Calculated properties

According to r2SCAN+U, NiPtF6 in P-31c has an abs(m_spin) on Ni (SOC) of 1.74 μ_B and a total spin moment (SOC included) of 1.99 μB per formula unit.
According to r²SCAN, Y3VB7 in Cmcm has a C44 of 163 GPa, a C55 of 170 GPa and a C66 of 152 GPa.